Calculated properties

With r2SCAN+rVV10, we obtain for the reaction HCl(g) → HCl(surface, split or whole) on 4H-SiC(0001), with one H on each top Si atom, after adsorbing 4.1 HCl per nm² (0.98 nm² cell) (remark: this method missed its lab check on metals; a rebuilt layer, which a real surface needn't reach; on the hexagonally stacked one of this polytype's two terraces) an avg. reaction energy, zero to current coverage of -0.68 eV.

With HSE06//r2SCAN+rVV10, we obtain for the reaction N(g) → N(surface) on initially clean Si(100)-p(2×2) with buckled dimers after adsorption of 3.4 N atoms per nm² (1.18 nm² cell) (remark: r2SCAN+rVV10 missed its lab check on metals; a rebuilt layer, which a real surface needn't reach) an avg. reaction energy, zero to current coverage of -6.11 eV.

With rev-vdW-DF2//r2SCAN+rVV10, we obtain for the reaction Br(g) → Br(surface) on Rh(111) surface carrying 1.3 adsorbed bromine atoms per nm², with no termination before adsorption (0.75 nm² cell) (remark: r2SCAN+rVV10 missed its lab check; its electronic state is in doubt; r2SCAN+rVV10's magnetism here may be an artefact) an avg. reaction energy, zero to current coverage of -3.40 eV.

Calculations on the reaction O(surface) + F2(g) → 2 F(surface) + 1/2 O2(g) on clean hexagonal La2O3(0001) surface after substitution of 3.3 O nm⁻² by 2 F each (1.20 nm² cell) with r2SCAN+rVV10 (remark: not checked against measurements; a rebuilt layer, which a real surface needn't reach) yield an avg. reaction energy, zero to current coverage of -6.31 eV.

With r2SCAN+rVV10, we obtain for the reaction 1/2 Cl2(g) → Cl(surface) on diamond (100) surface, initially bare with (2×1) symmetric dimers, with 15.8 × 10¹⁴ Cl atoms/cm² adsorbed (1.01 nm² cell) (remark: this method missed its lab check on metals; a rebuilt layer, which a real surface needn't reach; r2SCAN+rVV10's magnetism here may be an artefact) an avg. reaction energy, zero to current coverage of -1.07 eV and a coverage-averaged reaction energy, 11.9 nm⁻² → this coverage of 0.16 eV.

Calculations on the reaction Cl(g) → Cl(surface) on Ge(111), with one Cl on each top Ge atom, after adsorbing 6.4 Cl per nm² (1.25 nm² cell) with rev-vdW-DF2//r2SCAN+rVV10 (remark: r2SCAN+rVV10 missed its lab check on metals; a rebuilt layer, which a real surface needn't reach) yield an avg. reaction energy, zero to current coverage of -2.46 eV.

With RPBE//r2SCAN+rVV10, we obtain for the reaction Cl(g) → Cl(surface) on initially bare Si0.5Ge0.5(100)-p(2×2) with buckled dimers after adsorption of 6.5 Cl per nm² (1.23 nm² cell) (remark: r2SCAN+rVV10 missed its lab check on metals; one random arrangement of the alloy) an avg. reaction energy, zero to current coverage of -3.31 eV.

Calculations on the reaction 1/2 Br2(g) → Br(surface) on restructured C54 TiSi2(001) with 3.8 Br nm⁻² adsorbed on the initially bare surface (1.57 nm² cell) with rev-vdW-DF2//r2SCAN+rVV10 (remark: not checked against measurements; a rebuilt layer, which a real surface needn't reach) yield an avg. reaction energy, zero to current coverage of -2.36 eV and a coverage-averaged reaction energy, 0.6 nm⁻² → this coverage of -2.38 eV.

Calculations on the reaction H(g) → H(surface) on β-Si3N4(10-10) after adsorption of 1.5 hydrogen atoms per nm² on the clean surface (1.32 nm² cell) with rev-vdW-DF2//r2SCAN+rVV10 (remark: not checked against measurements) yield an avg. reaction energy, zero to current coverage of -3.95 eV.

With RPBE//r2SCAN+rVV10, we obtain for the reaction HF(g) → F(surface) + 1/2 H2(g) on Ag(100) surface carrying 9.0 adsorbed fluorine atoms per nm², with no termination before adsorption (1.33 nm² cell) (remark: r2SCAN+rVV10 missed its lab check) an avg. reaction energy, zero to current coverage of 0.63 eV.

Calculations on the reaction HF(g) → HF(surface, split or whole) on GaN(0001) with 0.75 ML F (relative to top-layer Ga) and 1.9 HF nm⁻² adsorbed (1.05 nm² cell) with r2SCAN+rVV10 (remark: not checked against measurements; a rebuilt layer, which a real surface needn't reach; the polar slab has an unscreened field) yield an avg. reaction energy, zero to current coverage of -1.73 eV and a coverage-averaged reaction energy, 1.0 nm⁻² → this coverage of -2.14 eV.

With rev-vdW-DF2//r2SCAN+rVV10, we obtain for the reaction 1/2 Cl2(g) → Cl(surface) on Ta(110) surface carrying 4.3 adsorbed chlorine atoms per nm², with no termination before adsorption (0.92 nm² cell) (remark: r2SCAN+rVV10 missed its lab check) an avg. reaction energy, zero to current coverage of -3.35 eV and a coverage-averaged reaction energy, 3.3 nm⁻² → this coverage of -3.16 eV.

With RPBE//r2SCAN+rVV10, we obtain for the reaction HI(g) → I(surface) + 1/2 H2(g) on initially bare Ru(10-10), after adsorbing 8.7 I per nm² (0.92 nm² cell) (remark: r2SCAN+rVV10 missed its lab check; its electronic state is in doubt; r2SCAN+rVV10's magnetism here may be an artefact) an avg. reaction energy, zero to current coverage of -1.18 eV.

Calculations on the reaction Cl(g) → Cl(surface) on initially unpassivated InP(110) with chlorine adsorbed to an areal density of 2.7 atoms/nm² (1.47 nm² cell) with rev-vdW-DF2//r2SCAN+rVV10 (remark: r2SCAN+rVV10 missed its lab check on metals; a rebuilt layer, which a real surface needn't reach) yield an avg. reaction energy, zero to current coverage of -3.29 eV.

Calculations on the reaction HCl(g) → HCl(surface, split or whole) on reconstructed hydroxylated tetragonal SrTiO3(001), SrO-terminated, with OH bridging two Sr and lattice OH, after adsorbing 3.3 HCl per nm² (1.21 nm² cell) with r2SCAN+rVV10 (remark: not checked against measurements; a rebuilt layer, which a real surface needn't reach) yield an avg. reaction energy, zero to current coverage of -1.97 eV and a coverage-averaged reaction energy, 1.7 nm⁻² → this coverage of -1.83 eV.

Calculations on the reaction HF(g) → F(surface) + 1/2 H2(g) on initially unpassivated ZrN(100) with fluorine adsorbed to an areal density of 1.2 atoms/nm² (0.84 nm² cell) with rev-vdW-DF2//r2SCAN+rVV10 (remark: not checked against measurements) yield an avg. reaction energy, zero to current coverage of -2.21 eV.

Calculations on the reaction H2O(g) → O(surface) + H2(g) on initially bare Au(111), after adsorbing 1.1 O per nm² (0.87 nm² cell) with RPBE//r2SCAN+rVV10 (remark: r2SCAN+rVV10 missed its lab check) yield an avg. reaction energy, zero to current coverage of 2.76 eV.

Calculations on the reaction O(surface) + F2(g) → 2 F(surface) + 1/2 O2(g) on rearranged form of fluorinated α-Al2O3(1-102), with terminal F and bridging F, after replacing 2.5 O per nm² by 2 F each (1.22 nm² cell) with r2SCAN+rVV10 (remark: not checked against measurements; a rebuilt layer, which a real surface needn't reach) yield an avg. reaction energy, zero to current coverage of -5.03 eV.

Calculations on the reaction HCl(g) → HCl(surface, split or whole) on hydroxylated monoclinic ZrO2(001), with 7.5 bridging OH per nm², after adsorbing 1.9 HCl per nm² (1.07 nm² cell) with r2SCAN+rVV10 (remark: not checked against measurements) yield an avg. reaction energy, zero to current coverage of -1.63 eV and a coverage-averaged reaction energy, 0.9 nm⁻² → this coverage of -1.68 eV.

With RPBE//r2SCAN+rVV10, we obtain for the reaction HCl(g) → Cl(surface) + 1/2 H2(g) on Co(0001) surface carrying 4.8 adsorbed chlorine atoms per nm², with no termination before adsorption (0.63 nm² cell) (remark: r2SCAN+rVV10 missed its lab check) an avg. reaction energy, zero to current coverage of -0.95 eV.

Calculations on the reaction HBr(g) → HBr(surface, split or whole) on (001) surface of monoclinic WO3, bare at first, then loaded with 0.9 HBr per nm² (1.08 nm² cell) with RPBE//r2SCAN+rVV10 (remark: not checked against measurements) yield an avg. reaction energy, zero to current coverage of 0.20 eV.

Calculations on the reaction HF(g) → F(surface) + 1/2 H2(g) on Pd(111) surface carrying 1.3 adsorbed fluorine atoms per nm², with no termination before adsorption (0.79 nm² cell) with r2SCAN+rVV10 (remark: this method missed its lab check; its electronic state is in doubt; r2SCAN+rVV10's magnetism here may be an artefact) yield an avg. reaction energy, zero to current coverage of 0.30 eV.

Calculations on the reaction O(surface) + Cl2(g) → 2 Cl(surface) + 1/2 O2(g) on initially clean anatase TiO2(001) after substitution of 5.5 O atoms per nm², each by 2 Cl (1.28 nm² cell) with rev-vdW-DF2//r2SCAN+rVV10 (remark: not checked against measurements; a rebuilt layer, which a real surface needn't reach; the starting surface has a lower form) yield an avg. reaction energy, zero to current coverage of -0.35 eV.

Calculations on the reaction HBr(g) → Br(surface) + 1/2 H2(g) on Nb(110) surface carrying 3.3 adsorbed bromine atoms per nm², with no termination before adsorption (0.92 nm² cell) with r2SCAN+rVV10 (remark: this method missed its lab check) yield an avg. reaction energy, zero to current coverage of -3.05 eV.